DFT results

r2SCAN ΔSCF on r2SCAN+rVV10 geometries predicts that a surface Cu atom (bonded to O, and to O of the adsorbate; 0.6 Å below the adsorbate-free surface's top heavy atom) beside intact adsorbed EtOH on clean Cu2O(111) (coverage 0.81 per nm²) (remark: its lab check passed, but had no case like this; another termination may be more stable; the surface is metastable, as it has a lower form; includes a rearrangement of the slab; less sure for a transition metal in a compound) has a XPS chemical shift of Cu 2p3/2 from the substrate component of 0.30 eV, an initial-state contribution to the Cu 2p3/2 core-level shift relative to the substrate peak of -0.20 eV and a ΔBE_final(Cu 2p3/2) vs. substrate peak of 0.50 eV.